Ag2CdGeS3Se (space group Cm, monoclinic) by HSE06 => density 4.972 g/cm³, mean nearest-neighbor separation 2.373 Å, cell length a 8.098 Å, unit cell dimension b 7.987 Å, cell length c 7.170 Å, cell angle beta (conventional cell) 124.0 degrees
Al2AsIn2Sb3 (space group P-4m2, tetragonal), fixed In2Al2PSb3 cell by PBEsol => theoretical electronic band gap 0.41 eV